When CoB (orthorhombic, Pnma) is measured, the density is 7.25 g/cm³. CoB in P2₁3 was studied in DFT-r2SCAN, where its density equals 7.43 g/cm³, its energy above competing phases equals 282 meV/atom, its cohesive energy equals 5.46 eV/atom and its states at Fermi level equals 0.43 per eV per atom.
Sr4CoRe2O12 in R-3m was studied in r2SCAN+U, where its density equals 6.80 g/cm³.
InSiS3 in Fdd2 (no spin) was studied in DFT-r2SCAN, where its density equals 3.70 g/cm³ and its cohesive energy equals 3.83 eV/atom.
Within DFT-r2SCAN, Na₅Li₆Mg₂ in P6/mmm is found to have a density of 0.95 g/cm³, an energy above competing phases of 63 meV/atom, a cohesive energy of 1.36 eV/atom and a states at Fermi level of 0.41 per eV per atom.